Calculated properties

A Ru_Ti center in HfTi3O8 in P2/c, no. 13 was studied in the study of a defect (r²SCAN, against HSE06's band edges), where its defect formation enthalpy at mid-gap EF under the growth conditions most favourable to the defect equals 0.60 eV and its defect formation energy at mid-gap on the lowest-energy site under the most favorable growth conditions equals 0.55 eV. Within r²SCAN+rVV10, hexagonal GaS is found to have an elastic shear modulus of 22 GPa and a Young's modulus of 55 GPa. Cu2InBS4(103) in I-42m, no. 121 was studied in r2SCAN meta-GGA, where its surface energy γ equals 0.53 J/m^2. LuY2O2Se2Br(118) in I4mm, no. 107 was studied in r2SCAN meta-GGA, where its surface energy γ equals 0.83 J/m^2. Within r²SCAN+U, Mn16SnSi15O48(11-1) in P1, no. 1 is found to have a surface energy γ of 0.84 J/m^2. Within r2SCAN meta-GGA, Y15WO18(O2)7(110) in Cm, no. 8 (remark: may be polar) is found to have a surface energy γ of 0.94 J/m^2. Sr2Pd6Ge in C2/m, no. 12 was studied in r2SCAN meta-GGA, where its formation enthalpy equals -0.61 eV per atom. Within r²SCANh, Sr16Rh8Ta7AsO48 in I4/m, no. 87 is found to have a formation enthalpy of -2.69 eV per atom. HfVO4 in P2/c was studied in r2SCAN meta-GGA, where its formation enthalpy equals -3.19 eV per atom. Within r²SCAN+rVV10, KSnSb in P63mc, no. 186 is found to have a calculated density of 4.31 g cm⁻³, a decomposition energy (negative if stable) of -38 meV per atom and an E_coh of 2.82 eV per atom. Within r2SCAN meta-GGA, LiBiBr4 in P2/c, no. 13 is found to have a bulk modulus of 19 GPa. Within r²SCAN+rVV10, emplectite (BiCuS2) is found to have an elastic shear modulus of 27 GPa and a Young's modulus of 70 GPa.